| Compound | Symmetry | Case | Method | Remark | Specific surface energy [J/m2] |
|---|---|---|---|---|---|
| NbMoB4 | P6/mmm | (11-20) surface, 4.6 Å film | SevenNet-l3i5 (machine-learned potential) | - | 1.84 |
| α′-Ag3In | Pm-3m | (111) surface, 4.9 Å film | PBE+D3(BJ) | doubtful: it includes the strain energy of another functional's geometry | 1.03 |